Calculated properties

At the PBE+D3(BJ) level, Hf4 S1 Se7 (Cm, monoclinic) shows an average volume per atom of 23.9 Å³ per atom.
At the DFT-PBE level, Ag1 Cl6 Rb2 Sc1 (P4/mmm, tetragonal) (+3% [110] uniaxial strain, lateral dimensions fixed) shows a theoretical Eg^dir of 2.311 eV.
According to PBE+D3(BJ), Bi3 Sb1 Te6 (Pm, monoclinic) has a theoretical Eg^dir of 0.187 eV.
According to DFT-PBE, Al4ZrC4 (P-3m1) has a formation energy from the elements of -0.33 eV atom⁻¹.
According to DFT-PBE, Ca1 O3 Ti1 (R3m, rhombohedral) has a mass density of 3.784 g/cm^3, an average nearest-neighbor distance ⟨dNN⟩ of 1.985 Å, a unit-cell edge length a of 5.492 Å and an average nearest-neighbor distance at the 12-coordinate Ca site of 2.780 Å. In experiments on Ca1 O3 Ti1 (Pnma), the density is 4.05 g/cm³.
At the PET-OMAD-S (machine-learned potential) level, Cd1 Te1 (Fm-3m, cubic) (with the lattice vectors of SnTe) shows a G_VRH of 15.10 GPa, a polycrystalline Young's modulus (Hill) of 38.95 GPa, an elastic tensor component C11 of 53.88 GPa, an elastic tensor component C12 of 19.36 GPa, an elastic tensor component C44 of 13.81 GPa and a Voigt-Reuss-Hill Poisson ratio ν_VRH of 0.290. In the lab, unstrained Cd1 Te1 (F-43m) shows a shear modulus of 14.2 GPa. In the lab, unstrained Cd1 Te1 (cubic, F-43m) shows a Young's modulus of 36.52 GPa. In the lab, unstrained Cd1 Te1 (zincblende, F-43m) shows a Poisson's ratio of 0.41.
According to DFT-PBE, W3O8 (Cmmm) (+1.5% biaxial strain in the (001) plane) has a unit-cell edge length a of 6.641 Å, a b-axis lattice constant of 10.44 Å, a lattice parameter c of 3.807 Å, a mass density of 8.548 g/cm^3, an average nearest-neighbor distance ⟨dNN⟩ of 1.931 Å and a min. W–1NN distance of 1.903 Å.
According to WC, Ba3HfTi2O9 (Pmm2) (-0.8% biaxial strain in the (001) plane) has an electron effective mass m* of 0.72 m_0.